Calculated properties

the gas-phase reaction PH2(OEt) → PH3 + MeCHO / transition-state theory on r2SCAN-D4//PBE0-D3(BJ) (remark: not checked against measurements) / log10 of the first-order rate coefficient at the high-pressure limit, in s⁻¹, at 200 °C -20.6 / log10 of the first-order rate coefficient at the high-pressure limit, in s⁻¹, at 300 °C -14.6 / log10 of the first-order rate coefficient at the high-pressure limit, in s⁻¹, at 400 °C -10.4
gaseous VF4, name: vanadium tetrafluoride / binary-encounter-Bethe (BEB) theory on Hartree-Fock orbitals with an ωB97M-V threshold (remark: not checked against measurements; its ionization threshold is unsure; Hartree-Fock's electronic state may differ from DFT's; a structure keeps a stray imaginary mode) / total cross section for ionization by electron impact at 100 eV 6.18 Å² / total cross section for ionization by electron impact at 200 eV 5.99 Å² / total cross section for ionization by electron impact at 500 eV 4.13 Å² / total cross section for ionization by electron impact at 1000 eV 2.68 Å²
WAl12 (space group Im-3), structure optimized with r2SCAN / LAK / average carrier speed at the Fermi level 6.41 ×10⁵ m/s
NiAl (space group Pm-3m), random distribution of interstitial hydrogen, 6.1 defects per 100 lattice sites / r2SCAN on PBEsol geometries / density of states at the Fermi level 0.33 states/(eV atom)
ZnO, interstitial hydrogen atom, net charge +1 e / r2SCAN meta-GGA / q_Bader(O) for one atom 4.3 Å from the defect center -1.30 e / ⟨q_Bader⟩ over 3 Zn atoms at 4.4 Å from the defect centre 1.26 e
diamond cubic Si (space group Fd-3m), Ga on Si's site next to Pt on Si's site, net spin 0 μB at charge +1 and 1 μB at charge 0 / DD-r2SCAN + one-dimensional multiphonon theory with HSE06 coupling (remark: from an extrapolated curve; other routes probably dominate; such values missed their lab check badly, and real capture can be far faster) / direct nonradiative multiphonon electron capture cross section at T = 300 K, initial charge state +1 2.9e-24 cm²
monoclinic Ga2O3, interstitial iron atom, at the global minimum of its migration energy profile / r2SCAN meta-GGA (remark: a rival form or path lies close; the supercell may bias an open shell's anisotropy; not checked against measurements) / lowest eigenvalue of the elastic dipole tensor in charge state +2, with the Fermi level at the VBM (positive for lattice expansion) 12.3 eV / intermediate principal value of the elastic dipole tensor (positive = expansive) for charge state +2, Fermi level at the VBM 19.0 eV / largest principal value of the elastic dipole tensor in charge state +2 with the Fermi level at the VBM (positive for lattice expansion) 23.0 eV
bare W(110), bis(ethylbenzene)molybdenum adsorbed on a full inhibitor layer of trimethoxy(propyl)silane (bound by Si(nPr)(OMe)3 → SiC5H13O2* + CH2O* + ½ H2; 2.0 per nm²), 1.48 nm² cell / r2SCAN+rVV10 (remark: the reference layer relaxed to a lower form) / shortest distance from the molecule's C to an inhibitor's H 2.44 Å / z-position of the precursor Mo relative to the top heavy atom of the undisturbed layer 1.0 Å / adsorbate net charge from Bader analysis 0.03 e
reaction Pt(CH3)3Cp(g) + 2 SiH3Cl(g) → PtSi(s) + CpH(g) + SiCl2(g) + 3/2 C2H4(g) + 4 H2(g) / RPBE//rev-vdW-DF2 (remark: this method missed its lab check, putting depositions too far uphill) / reaction energy (electronic) 0.05 eV / reaction free energy at 200 °C with each gas at 1 bar -2.98 eV / reaction free energy at 300 °C with each gas at 1 bar -3.52 eV / reaction free energy at 400 °C with each gas at 1 bar -4.06 eV
F-43m SiGe host with gallium incorporated at 3.7% of the germanium lattice positions (8.7×10²⁰ cm⁻³), atomically ordered alloy, neutral dopants on a regular lattice, r2SCAN cell of the dopant-free crystal, SOC off / HSE06 on r2SCAN geometries (remark: not checked against measurements) / Fermi velocity relative to that of the undoped band, corrected for supercell zone folding 1.01 / unfolded spectral weight at the Fermi level 94 % / Ga-projected weight of the band at EF 5.1 % / pre-doping band weight on the replaced atom at EF 2.2 %
gas-phase reaction Mo(OtBu)6 → Mo(OH)(OtBu)5 + Me2C=CH2 / transition-state theory on r2SCAN-D4//PBE0-D3(BJ) (remark: not checked against measurements) / log10 of the first-order rate coefficient at the high-pressure limit, in s⁻¹, at 200 °C -6.1 / log10 of the first-order rate coefficient at the high-pressure limit, in s⁻¹, at 300 °C -2.7 / log10 of the first-order rate coefficient at the high-pressure limit, in s⁻¹, at 400 °C -0.3
bare (100) face of TiN, tetrakis(dimethylamido)hafnium adsorbed on a full inhibitor layer of trimethoxy(propyl)silane (bound by Si(nPr)(OMe)3 → SiC5H13O2* + CH3O*; 1.7 per nm²), less one molecule per cell,, lateral cell area 1.78 nm², under 10 Pa of gas / transition-state theory on r2SCAN+rVV10 (remark: not checked against measurements; its electronic state is in doubt; with estimated vibrations) / log10 of the fractional coverage of physisorbed or chemisorbed intact molecules in equilibrium with the gas at 250 °C, not counting reactions -5.5
Mo_S–V_S complex with both defects in the same S plane of free-standing monolayer 2H-MoS2 / r2SCAN+rVV10 (remark: such values missed their lab check) / (1+/0) charge transition level above the VBM 0.33 eV / (1+/0) charge transition level below the CBM 1.44 eV / defect level ε(+1/0) with respect to the vacuum level -5.83 eV / (0/1-) charge transition level above the VBM 1.42 eV / (0/1-) charge transition level below the CBM 0.35 eV / defect level ε(0/-1) with respect to the vacuum level -4.74 eV
amorphous Al2O3 on amorphous InGa3Zn2O8, O atom (bonded to 1 H at 0.96 Å, 1 Ga at 1.95 Å and 1 Zn at 2.06 Å; bonded to the added H; 1.6 Å into the amorphous InGa3Zn2O8 from the interface) at an O vacancy with added 2 H (charge +2; 0.9 Å into the amorphous InGa3Zn2O8 from the interface) in a stack / HSE06 hybrid DFT (remark: one small model of the interface; includes a wider rearrangement of the stack) / ground-state IAO charge of O -0.86 e
antiparallel bilayer of GaSe-type AlS on H-MoTe2 midway between AbA BaaB and AbA CbbC stacking, stacking notation starts at the bottom, capitals mark anions, common in-plane lattice imposed on the layers / optB86b-vdW (remark: not checked against measurements) / ΔV (top vacuum − bottom vacuum) 52.6 mV
hydroxylated bixbyite In2O3(111), with 3.4 bridging OH per nm², after adsorbing 0.6 HF per nm², 1.78 nm² cell / r2SCAN+rVV10 / VBM of the upper half of the slab vs. vacuum -6.10 eV / lowest unoccupied state in the upper half of the slab, referenced to the vacuum level -4.35 eV